Calculated properties

We ran r2SCAN+rVV10 on the (001) surface of HfSnS3 [Pnma] and found that its ionisation energy is 5.70 eV.
When the (11-20) surface of Cd1 In1 P1 S1 [R3m, rhombohedral] is calculated with r2SCAN meta-GGA, the ionisation energy is 5.76 eV.
When the (10-10) surface of 2H-YCuO2 [P63/mmc] is calculated with r2SCAN meta-GGA, the ionisation energy is 4.85 eV.
We ran r2SCAN meta-GGA on the (001) surface of O2 Pb1 Sr1 [P2₁/m, monoclinic] and found that its ionisation energy is 5.04 eV.